Calculated properties

## TiCo$_2$Si$_6$ (space group P-3m1, No. 164), -2% biaxial strain in the (11-20) plane
BLYP results
density of states within about 0.2 eV of the Fermi level: 0.368 states/eV per atom

## ScBi4Se7 (space group P-3m1)
GFN1-xTB (tight binding) results
volume: 23.5 Å³ per atom

## H$_4$MnO$_2$F$_2$ (space group C2/m, No. 12), on the lattice of H4CuO2F2
r²SCAN+rVV10 results
onset of strong absorption (10 per μm): 7.224 eV
reflectance at 589 nm: 4.552 %
refractive index at 589 nm: 1.542
extinction coefficient at 589 nm: 0.000
refractive index at 193 nm: 1.716
extinction coefficient at 193 nm: 0.077

## CoNiCuAl (space group P4mm, No. 99)
vdW-DF-cx results
remark: doubtful: it includes the strain energy of another functional's geometry
formation energy: -0.13 eV per atom